| crystal | system | method | remark | result |
|---|---|---|---|---|
| amorphous Al2O3 with 7.2 OH per nm² | reaction C3H7Cl2OSi* + H* → C3H8Cl2OSi at a full inhibitor layer of trichloro(propyl)silane (bound by Si(nPr)Cl3 + H* → SiC3H7Cl2* + HCl; 2.7 per nm²), 1.11 nm² cell | transition-state theory on ωB97M-V//r2SCAN+rVV10 | r2SCAN+rVV10 missed its lab check on layers' densities and losses; one patch of a glass that a learned potential made; the slab has a lower form | forward Arrhenius activation energy at 250 °C 0.71 eV; lg(k_forward/s⁻¹) at 250 °C 5.6; decadic logarithm of the reverse reaction rate constant, k in s⁻¹, at 250 °C 12.4; Arrhenius activation energy for desorption of the gaseous product at 250 °C 1.04 eV; log10[k_des(product) (s⁻¹)] at 250 °C 8.4 |
| OH-terminated amorphous HfO2 (6.7 OH nm⁻²) | reaction C4H7O2* + H* → nPrCOOH at a full inhibitor layer of butanoic acid (bound by nPrCOOH + OH* → C4H7O2* + H2O; 5.0 per nm²), 1.19 nm² cell | transition-state theory on optB88-vdW//r2SCAN+rVV10 | r2SCAN+rVV10 missed its lab check on layers' densities and losses; one patch of a glass that a learned potential made | forward Arrhenius activation energy at 250 °C 1.33 eV; lg(k_forward/s⁻¹) at 250 °C 0.6; decadic logarithm of the reverse reaction rate constant, k in s⁻¹, at 250 °C 12.7; Arrhenius activation energy for desorption of the gaseous product at 250 °C 1.25 eV; log10[k_des(product) (s⁻¹)] at 250 °C 6.5 |
| amorphous Si3N4 surface with 4.3 NH2 nm⁻² and 4.3 NH nm⁻² | reaction C2H3O2* + H* → AcOH at a full inhibitor layer of acetic acid (bound by AcOH + NH2* → C2H3O2* + NH3; 4.3 per nm²), 1.16 nm² cell | transition-state theory on optB88-vdW//r2SCAN+rVV10 | r2SCAN+rVV10 missed its lab check on layers' densities and losses; a higher saddle may lie on the way; its edge-sharing tetrahedra may be unusually reactive; one patch of a glass that a learned potential made; the saddle may be that of another motion; the slab has a lower form | forward Arrhenius activation energy at 250 °C 2.16 eV; lg(k_forward/s⁻¹) at 250 °C -8.3; decadic logarithm of the reverse reaction rate constant, k in s⁻¹, at 250 °C 10.4 |
| OH-terminated amorphous SiO2 (4.1 OH nm⁻²) | reaction C2H2N3* + H* → triazole at a full inhibitor layer of 1,2,4-triazole (bound by triazole + OH* → C2H2N3* + H2O; 3.4 per nm²), 1.45 nm² cell | transition-state theory on optB88-vdW//r2SCAN+rVV10 | r2SCAN+rVV10 missed its lab check on layers' densities and losses; a lower path may exist; one patch of a glass that a learned potential made; the products lie above the transition state; the slab has a lower form | forward Arrhenius activation energy at 250 °C 0.97 eV; lg(k_forward/s⁻¹) at 250 °C 3.2 |